{"formula": "Mg3PdCu2In3", "sg": "P-62m", "xc": "r2SCAN", "number of electrons in occupied 5p states per In atom": 2.8, "centre of gravity of the occupied In 5p states with respect to the Fermi energy [eV]": -3.24}
{"formula": "C13H11AgClN3", "sg": "P-1", "xc": "r²SCAN+rVV10", "number of electrons in occupied 1s states per H atom": 0.7, "hydrogen 1s band centre (filled states only, valence band top at zero) [eV]": -6.32, "number of electrons in occupied 3p states per Cl atom": 5.7, "chlorine 3p band centre (filled states only, valence band top at zero) [eV]": -2.12}
{"formula": "Ag-Au compound AgAu5", "sg": "Amm2", "xc": "r2SCAN", "number of electrons in occupied 4d states per Ag atom": 9.9, "centre of gravity of the occupied Ag 4d states with respect to the Fermi energy [eV]": -4.59, "number of electrons in occupied 5d states per Au atom": 9.8, "centre of gravity of the occupied Au 5d states with respect to the Fermi energy [eV]": -4.25}
{"formula": "thallium lead plutonium bromide TlPb2PuBr8", "sg": "P2/m", "xc": "r²SCAN+U", "number of electrons in occupied 6d states per Pu atom": 1.8, "number of electrons in occupied 5f states per Pu atom": 5.2, "plutonium 5f band centre (filled states only, valence band top at zero) [eV]": -0.71, "number of electrons in occupied 4p states per Br atom": 5.4, "bromine 4p band centre (filled states only, valence band top at zero) [eV]": -1.96}